Computed values

| crystal | system | functional | remark | harm. freq. [cm-1] |
|---|---|---|---|---|
| α-cristobalite SiO2(101) with 4.9 single silanols per nm² | loss peak (mostly the O-H stretch of weakly hydrogen-bonded OH bonded to Si; the higher in wavenumber of 2 such) in the infrared difference spectrum (after less before, reacting groups only, field normal to the surface, 20 cm-1 line width) of the step O-H* + SiMe3(NEt2) → O-SiMe2(NEt2)* + CH4, 1.6 nm² cell | r2SCAN+rVV10 | such values missed their lab check in r2SCAN+rVV10; the product may have lower forms | 3773 |